{"formula": "a-InGaZnO4", "case": "In atom (bonded to 6 O; 3.75 Å from the defect) at an O vacancy (charge 0; the missing O was bonded to 3 In and 1 Zn; nearest metals In at 1.3 Å, In at 2.1 Å, Zn at 2.2 Å, In at 2.9 Å and Ga at 3.0 Å)", "xc": "r²SCAN", "remark": "not checked against measurements; a learned potential made the glass; with the core hole its sign may differ", "initial-state In 1s binding energy relative to the average for indium in the defect-free film [eV]": 0.20, "In 1s binding energy shift in the initial-state approximation, relative to the same atom without the defect [eV]": 0.16}